DFT results

crystal; symmetry; case; method; result
MgZnSe₂; P-4m2; Ag_{Mg}, ordered alloy; r2SCAN+rVV10; "nearest-neighbour Ag–Se distance, charge state 0 2.57 Å; Δr(Ag) from the lattice site, q = 0 0.03 Å; nearest-neighbour Ag–Se distance, charge state -1 2.62 Å; Δr(Ag) from the lattice site, q = -1 0.01 Å"
α-Bi₂Se₃; -; Ag_{Bi}; r2SCAN+rVV10; "nearest-neighbour Ag–Se distance, charge state -1 2.70 Å; Δr(Ag) from the lattice site, q = -1 0.16 Å; nearest-neighbour Ag–Se distance, charge state -2 2.59 Å; Δr(Ag) from the lattice site, q = -2 1.03 Å"